[r2SCAN] V_O–F complex near the a-Al₂O₃/a-InGaZn₄O₇ interface, a-Al₂O₃ side of interface 2, d = 0.4 Å (remark: one site in one model; not checked against measurements): energy required to remove the F atom to a free neutral atom at fixed defect charge +1 = 6.74 eV
[HSE06] C dangling bond with three Si neighbors and an added F atom near the polar 4H-SiC/SiO₂ interface in model 3, d = 0.9 Å into 4H-SiC, interface 2: SiO₂/C-face 4H-SiC(0001̄) (remark: one site in one model; the site was built around H, so may be tight; a lower structure may be missing; not checked against measurements): energy required to remove the F atom to a free neutral atom at fixed defect charge 0 = 3.86 eV, binding energy of F relative to the gas-phase atom (Fermi energy at the valence-band maximum of 4H-SiC, positive if favourable) = 3.86 eV, binding energy relative to an isolated F atom with the Fermi level at midgap of 4H-SiC (positive = bound) = 3.86 eV
[HISS] V_O–F complex near the a-Al₂O₃/a-InGaZnO₄ interface, a-InGaZnO₄ side of interface 1, d = 0.2 Å (remark: one site in one model; not checked against measurements): energy required to remove the F atom to a free neutral atom at fixed defect charge +1 = 6.17 eV, energy released on binding a free F atom, with the Fermi level at the conduction-band minimum of amorphous InGaZnO₄ = 5.31 eV
[HISS] V_O–F complex near the a-Al₂O₃/a-SiO₂ interface, a-Al₂O₃ side of interface 1, d = 0.6 Å (remark: one site in one model; not checked against measurements): energy required to remove the F atom to a free neutral atom at fixed defect charge 0 = 4.03 eV
[r2SCAN] an O vacancy with added F near the interface of amorphous Al2O3 on amorphous In3GaZn2O8, 5.2 Å into the amorphous Al2O3 from interface 1 (remark: one site in one model; a nearby site is lower; a lower state of another sort isn't counted; a lower structure may be missing; not checked against measurements): energy required to remove the F atom to a free atom, with the Fermi level at the VBM of amorphous In₃GaZn₂O₈ = 4.50 eV, Eb(F) at EF = midgap of a-In₃GaZn₂O₈ (vs. free F atom, Eb > 0 means bound) = 5.09 eV, energy released on binding a free F atom, with the Fermi level at the conduction-band minimum of amorphous In₃GaZn₂O₈ = 5.68 eV
[r2SCAN] V_O–F complex near the a-SiO₂/a-InGaZnO₄ interface, a-InGaZnO₄ side of interface 1, d = 3.3 Å (remark: one site in one model; includes a wider rearrangement of the stack; a lower structure may be missing; not checked against measurements): energy required to remove the F atom to a free atom, with the Fermi level at the VBM of amorphous InGaZnO₄ = 3.36 eV, Eb(F) at EF = midgap of a-InGaZnO₄ (vs. free F atom, Eb > 0 means bound) = 4.12 eV, energy released on binding a free F atom, with the Fermi level at the conduction-band minimum of amorphous InGaZnO₄ = 4.87 eV
[r2SCAN] V_O–F complex near the a-HfO₂/a-InGaZnO₄ interface, a-InGaZnO₄ side of interface 1, d = 6.3 Å (remark: one site in one model; not checked against measurements): energy required to remove the F atom to a free neutral atom at fixed defect charge +1 = 6.01 eV
[HISS] Ge dangling bond with two Ge back bonds and one O back bond near the Ge(001)/GeO₂ interface after F addition, z = 0.8 Å into Ge, with z = 0 at interface 1 (remark: one site in one model; the site was built around H, so may be tight; a lower structure may be missing; not checked against measurements): energy required to remove the F atom to a free neutral atom at fixed defect charge 0 = 4.65 eV, dissociation energy to release a free F atom with the Fermi level at the VBM of Ge (positive if bound) = 4.58 eV, energy required to remove F as a free atom with EF at the center of the Ge bandgap = 4.65 eV, energy gained on binding a free fluorine atom when the Fermi level lies at the conduction band minimum of germanium = 4.24 eV
[r2SCAN] Si dangling bond (backed by two O and one Si) with added F near the interface of SiO2 on Si(110), a-SiO₂ side of interface 1, d = 1.4 Å (remark: one site in one model; the site was built around H, so may be tight; a lower structure may be missing; not checked against measurements): energy required to remove the F atom to a free neutral atom at fixed defect charge 0 = 6.70 eV, dissociation energy to release a free F atom with the Fermi level at the VBM of Si (positive if bound) = 6.41 eV, energy required to remove F as a free atom with EF at the center of the Si bandgap = 6.70 eV, energy gained on binding a free fluorine atom when the Fermi level lies at the conduction band minimum of silicon = 6.70 eV
[HISS] V_O–F complex near the a-HfO₂/a-InGaZn₄O₇ interface, a-InGaZn₄O₇ side of interface 1, d = 6.7 Å (remark: one site in one model; a lower structure may be missing; not checked against measurements): energy required to remove the F atom to a free atom, with the Fermi level at the VBM of amorphous InGaZn₄O₇ = 1.48 eV, Eb(F) at EF = midgap of a-InGaZn₄O₇ (vs. free F atom, Eb > 0 means bound) = 3.18 eV, energy released on binding a free F atom, with the Fermi level at the conduction-band minimum of amorphous InGaZn₄O₇ = 4.88 eV